DFT results

the reaction Rh(acac)(CO)2* → Rh(CO)2* + acac* on Rh(211) precovered with 4.5 Si per nm², 1.78 nm² cell, acac: acetylacetonate
functional: rev-vdW-DF2
remark: the saddle has no imaginary mode on a rigid slab; an earlier saddle may be higher
dTS(Rh-O), breaking bond: 2.95 Å
net Bader charge of the adsorbate at the transition state: -1.98 e
ΔZPE‡ (forward): -0.02 eV